Calculations on the band of the Mo-O stretch of O bonded to Mo (one mode per cell) at the reacting site before the step O-MoF5* + H2O → O-MoF4(OH)* + HF (earlier: MoF6 binds at O-H and loses F as HF) on hydroxylated monoclinic HfO2(-111) slab carrying 2.3 bridging and 2.3 terminal OH groups per square nanometer (simulation cell of 1.3 nm²) with r²SCAN+rVV10 (remark: other bonds also changed, which the equation doesn't show) yield a d_avg of the bonds involved in the stretching mode of 1.663 Å and a longitudinal interatomic force constant (Cartesian IFC) of the bond of 51.9 eV/Å².
With PBEsol, we obtain for the band of the symmetric N-H stretch of NH2 bonded to Ge (one mode per cell) at the reacting site after the step NH3(g) → NH2* + H* (at neighbouring atoms of two dimers in one row (bare Ge and bare Ge)) on bare Si(001) slab with the (2×1) reconstruction (simulation cell of 2.4 nm²) (remark: the product may have lower forms) a d_avg of the bonds involved in the stretching mode of 1.025 Å.
With r²SCAN+rVV10, we obtain for the band of the symmetric Mo-Si stretch of SiH bonded to three Mo (one mode per cell) at the reacting site after the step SiH4 → SiH3* + H* on bare Mo(110) (1.1 nm² cell) (remark: the product may have lower forms) a d_avg of the bonds involved in the stretching mode of 2.536 Å and a longitudinal interatomic force constant (Cartesian IFC) of the bond of 5.2 eV/Å².
Calculations on the band of the antisymmetric Mo-Cl stretch of Cl bonded to Mo (the lower in wavenumber of 2 such; one mode per cell) at the reacting site before the step O-MoCl4* + AlEt3 → O-MoEtCl3* + AlEt2Cl (earlier: MoCl5 binds at O-H and loses Cl as HCl) on alpha-cristobalite SiO2 (101) surface carrying 4.9 × 10¹⁴ single silanols/cm² (simulation cell of 1.6 nm²) with rev-vdW-DF2 yield a d_avg of the bonds involved in the stretching mode of 2.298 Å.
With rev-vdW-DF2, we obtain for the band of the Ru-C stretch of CH bonded to two C and Ru (mixed with the Ru-C stretch of C bonded to three C and Ru; one mode per cell) at the reacting site after the step N-H* + Ru(EtCp)(dmpd) → N-Ru(EtCp)* + Hdmpd (dmpd = 2,4-dimethylpentadienyl) on β-Si3N4(0001) surface terminated with 6.0 NH2 and 6.0 NH per nm² (simulation cell of 1.5 nm²) (remark: the product may have lower forms) a d_avg of the bonds involved in the stretching mode of 2.103 Å.
Calculations on the band of the O-H stretch of OH bonded to two Al (2 modes per cell) at the reacting site before the step O-H* + (O)2HfCl2* → (O)3HfCl* + HCl (earlier: HfCl4 binds at O-H and loses Cl as HCl, then the grafted group loses Cl as HCl to another O-H) on hydroxylated α-Al2O3(0001), with 15.3 bridging OH per nm² (1.4 nm² cell) with r²SCAN+rVV10 yield a d_avg of the bonds involved in the stretching mode of 0.962 Å and a longitudinal interatomic force constant (Cartesian IFC) of the bond of 49.0 eV/Å².
Calculations on the band of the C-C stretch of CH bonded to two C and Ru (mixed with the bend of CH bonded to two C and two Ru; bend of CH bonded to two C and Ru; the 2nd highest in wavenumber of 3 such; one mode per cell) at the reacting site after the step RuCp2 → C10H9Ru* + H* (RuCp2 dissociates at a C-H bond of a ring) on Ru(0001), with a quarter layer of O in hcp hollows (2×2) (simulation cell of 1.0 nm²) with PBEsol (remark: the product may have lower forms) yield a d_avg of the bonds involved in the stretching mode of 1.436 Å.
With PBEsol, we obtain for the band of the symmetric Mo-O stretch of O bonded to Mo (one mode per cell) at the reacting site before the step O-MoO2Cl* + H2O → O-MoO2(OH)* + HCl (earlier: MoO2Cl2 binds at O-H and loses Cl as HCl) on amorphous InGaZnO4 surface carrying 6.9 × 10¹⁴ OH/cm² (simulation cell of 1.2 nm²) (remark: one small patch, and a learned potential made the glass) a d_avg of the bonds involved in the stretching mode of 1.704 Å.
With r²SCAN+rVV10, we obtain for the band of the symmetric Si-C stretch of CH3 bonded to Si (one mode per cell) at the reacting site after the step SiMe3(NMe2) → SiMe3* + NMe2* on bare Ag(111) (1.2 nm² cell) (remark: the product may have lower forms) a d_avg of the bonds involved in the stretching mode of 1.891 Å and a longitudinal interatomic force constant (Cartesian IFC) of the bond of 12.8 eV/Å².
With rev-vdW-DF2, we obtain for the band of the Ti-N stretch of N bonded to Mo and five Ti (one mode per cell) at the reacting site after the step MoO2Cl2 → MoO2Cl* + Cl* on bare TiN(100) (simulation cell of 1.2 nm²) (remark: the product may have lower forms) a d_avg of the bonds involved in the stretching mode of 2.189 Å.
Calculations on the band of the antisymmetric Hf-Cl stretch of Cl bonded to Hf (one mode per cell) at the reacting site after the step S-H* + HfCl4 → S-HfCl3* + HCl on ZB ZnS(110) at a coverage of 1 H2S per top-layer Zn (2/3 as H2S*, 1/3 as SH* + H*) (simulation cell of 1.2 nm²) with r²SCAN+rVV10 (remark: the product may have lower forms) yield a d_avg of the bonds involved in the stretching mode of 2.349 Å and a longitudinal interatomic force constant (Cartesian IFC) of the bond of 11.4 eV/Å².